DFT results

formula, case, theory, remark, layer-resolved out-of-plane cation–anion polar shift (cation layer 7) [Å], layer-resolved out-of-plane cation–anion polar shift (cation layer 8) [Å]
short-circuited IrAl(001)/Al0.67Sc0.33N(0001)/IrAl(001) capacitor with a wurtzite film and Ir-terminated electrodes, "8 cation planes thick, ordered alloy with zigzag chains of the rarer cation, CsCl-type IrAl strained to fit the film, abrupt single-domain model, polarized from bottom to top, with one N moved from the film's outermost layer into the electrode at the bottom interface, one per 83 Å², neutral cell, planes counted from the interface that the polarization points away from", r²SCAN+rVV10, not checked against measurements; the electrode is strained by up to 5.7%, 0.48, 0.52